Computed values

orthorhombic In6P5As (C222, no. 21)
functional: DFT (PBEsol)
formation energy: -0.22 eV/atom